r2SCAN meta-GGA run on Ca₂ZnSn (space group P4/mmm, no. 123), Ca_{Sn}⁰ defect, relative to the pure elements, supercell of 32 atoms finished: formation enthalpy = 1.76 eV
r2SCAN+D3(BJ)-ATM+SOC run on Au₄Zn₃In (space group P4/mmm, no. 123), V_{Zn}⁰ defect (site 1 of 3), relative to the pure elements, supercell of 32 atoms finished: formation enthalpy = 0.44 eV
DFT (PBEsol) run on pyrochlore Ca₂Sb₂O₇, V_{O}⁰ defect (next to 4 Ca), relative to the pure elements, supercell of 44 atoms finished: formation enthalpy = 3.77 eV
r2SCAN+D3(BJ)-ATM run on Zn₈STe₇ (space group R3m, no. 160), V_{Te}⁰ defect (site 5 of 7), relative to the pure elements, supercell of 48 atoms (remark: doubtful: it includes the strain energy of another functional's geometry) finished: formation enthalpy = 3.87 eV